r2SCAN+rVV10//rev-vdW-DF2 run on atomic F adsorbed on Si-terminated tetragonal WSi2(112) precovered with 12.1 F per nm², 1.24 nm² cell (remark: the same calculation in rev-vdW-DF2 missed its lab check on clean surfaces; the surface itself rearranges; the layer has a lower arrangement that the search missed; the search may have missed a lower arrangement of the layer; may include a further rebuilding of the surface) finished: binding energy to the surface (negative if bound) = -4.61 eV, adsorption energy relative to that on the clean surface (positive = destabilized) = 1.00 eV
PBEsol (partly with r2SCAN force constants) + T-matrix and Boltzmann transport run on zincblende GaSb, Hᵢ, charge -1, defect conc. 1E20 cm-3, w/o free-carrier scattering (remark: the same calculation in r2SCAN missed its lab check on dopants that give free carriers; the defect's scattering is probably a little low; from a small supercell, whose images affect the defect strongly; the host's gap nearly or wholly closes in this functional) finished: average inverse phonon lifetime due to defects at 0.5 THz = 0.13 ns⁻¹, average inverse phonon lifetime due to defects at 1 THz = 5.5 ns⁻¹, average inverse phonon lifetime due to defects at 1.5 THz = 55 ns⁻¹, average inverse phonon lifetime due to defects at 2 THz = 46 ns⁻¹, average inverse phonon lifetime due to defects at 3 THz = 25 ns⁻¹
rev-vdW-DF2 run on reaction Co(iPr-dad)2* → Co(CH3CH(CH3)NCHCNCH(CH3)CH3)(iPr-dad)* + H* on Si-terminated CoSi2(111) precovered with 6.1 H per nm², 1.49 nm² cell, iPr-dad: 1,4-diisopropyl-1,4-diazabutadiene (remark: this method missed its lab check on clean surfaces' barriers; any barrier to entering the layer is left out) finished: ETS − E(gas-phase reactant) = -0.20 eV
optB88-vdW//rev-vdW-DF2 run on reaction Ti(CH3)2(NH3)Cp2* → Ti(CH3)(NH3)Cp2* + CH3* on N/Ti-terminated TiN(100) (remark: this method puts whole depositions too far uphill) finished: reaction energy at infinite separation of the adsorbed species = -0.27 eV
rev-vdW-DF2 run on bare Ru(0001), band of the Ru-O stretch of O bonded to Mo and Ru (the lower in wavenumber of 2 such; one mode per cell) at the reacting site before the step MoO2Cl* → MoO2* + Cl* (earlier: MoO2Cl2 dissociates at its bond to Cl), 1.0 nm² cell (remark: such values missed their lab check in r2SCAN+rVV10) finished: harm. freq. = 377 cm-1
PBEsol on r2SCAN geometries run on Re-for-Ni substitution in amorphous Ni₅₅W₄₅, arithmetic mean over sites (remark: not checked against measurements; a learned potential made the glass; only 1 site gave a value; sites were chosen for an easy hop of the host's atom) finished: energy barrier for hopping into an adjacent Ni vacancy = 0.36 eV
RPBE ΔSCF on r2SCAN+rVV10 geometries run on bare C54-TiSi2(001), Si atom (bonded to 2 H, and to 2 Si and Ti of the surface) of intact adsorbed SiH2, coverage 0.64 per nm² (remark: its lab check passed, but had no case like this; the thin slab distorts; the surface is metastable, as it has a lower form) finished: Si 2p3/2 core-level binding energy relative to EF (calibrated against one experimental peak) = 99.75 eV, EB(Si 2p3/2) − EB(substrate Si 2p3/2) = 0.67 eV
DFT-r2SCAN run on orthorhombic Si₂N₂O in No. 36, Si2N2O-type (a > b > c), shear in the [110] direction on the (001) plane, remaining stresses relaxed to zero finished: relative volume change at 21% shear strain = -1.4 %, relative volume change at 24.5% shear strain = -1.8 %, relative volume change at 26.2% shear strain = -1.9 %, relative volume change at 28% shear strain = -1.9 %, relative volume change at 28.9% shear strain = -2.0 %, relative volume change at 31.5% shear strain = -4.0 %
r2SCAN on HSE06 geometries run on zincblende Si₀.₅Ge₀.₅ in No. 216, Zn_{Si}, ordered alloy, charge state 0, S = 1, approximate C3v symmetry (remark: probably depends on the cell's size) finished: N↑ − N↓ summed over all Ge atoms = 1.13 electrons, N↑ − N↓ summed over all Si atoms = 0.74 electrons, N↑ − N↓ summed over all Zn atoms = 0.13 electrons
PBEsol ΔSCF on r2SCAN geometries run on ordered Hf₀.₅Zr₀.₅O₂ in No. 7, V_{Zr}-Ta_{Hf} complex, polar orthorhombic phase, Hf and Zr in alternate (001) planes, charge -1, atom: Zr with 6 O at 2.00 to 2.27 Å, 3.8 Å from the defect (remark: such values missed their lab check, which had only other elements) finished: Zr 3d binding energy shift with respect to the pristine bulk = -0.05 eV
harmonic transition-state theory on optB88-vdW//rev-vdW-DF2 run on reaction Rh(MeCp)(chd)* + O* → Rh(cyclo[CH2CHCHCHCHCH])(MeCp)* + OH* on Rh(100), chd: 1,3-cyclohexadiene (remark: the same calculation in rev-vdW-DF2 missed its lab check on barriers; an adsorbed state has a lower form, perhaps behind a barrier; a lower minimum lies just before the saddle) finished: base-10 logarithm of the per-site forward rate constant in s⁻¹ at 200 °C and unit coverages = 13.0, base-10 logarithm of the per-site forward rate constant in s⁻¹ at 300 °C and unit coverages = 13.1, base-10 logarithm of the per-site forward rate constant in s⁻¹ at 400 °C and unit coverages = 13.1
DFT-r2SCAN run on Ta4N3 in I4/mmm, Cu on N's site, vacancy-ordered rock-salt structure, the lowest of the inequivalent sites (remark: not checked against measurements; the ideal crystal is unstable in this method) finished: defect formation energy of dissolved Cu, chemical potentials set by bulk Cu and N₂ = 5.63 eV